DFT results

We ran r²SCAN+D3(BJ) on AuAsS2 [Cm] and found that its enthalpy of formation is -0.03 eV per atom. When Nb3TaSe8 [R3m] is calculated with r²SCAN+D3(BJ) (remark: doubtful: the cell and its end members may not have kept one structure), the mixing enthalpy with respect to R3m TaSe2 and R3m NbSe2 is -5.575 meV atom⁻¹. When AgMg2AlS4 [I-42m] is calculated with r²SCAN, the density is 2.945 g/cm3, the ⟨d_NN⟩ is 2.345 Å, the lattice constant a is 5.718 Å, the c is 10.75 Å and the mean Mg-site bond distance (CN = 4) is 2.448 Å. When CuPt-ordered GaAlAs2 [R3m] (at 0.5 GPa) is calculated with PET-OMAD-S (machine-learned potential), the lattice thermal conductivity at room temperature, averaged over x, y and z is 31.59 W/m·K, the κ_L (⊥ c, 300 K) is 32.60 W/m·K, the c-axis κ_lat at room temperature is 29.58 W/m·K and the direction-averaged lattice contribution to the thermal conductivity at room temperature with every element isotopically pure is 31.96 W/m·K. When Al0.5Ga0.5As (alloy, F-43m) at ambient pressure is measured, the thermal conductivity is 11 W/(m K) (alloy). When YNi3Si2 [Cmmm] is calculated with PET-OMat-S (machine-learned potential), the atomic volume is 13.8 Å3/atom. When TaScBa2O6 [P4/mmm] is calculated with MACE-MPA-0 (machine-learned potential), the lowest optical-branch frequency at the BZ center (negative for an imaginary mode) is -49.50 1/cm. We ran LDA on H6O2ICl [R3m] (remark: doubtful: it relaxed to a cell whose proportions differ from the given one's by over 8%) and found that its atomic volume is 12.4 Å3/atom. We ran HSE06 on RuIr3 [Pm-3m] (remark: doubtful) and found that its Fermi-surface average of v_F is 7.907 10⁵ m/s.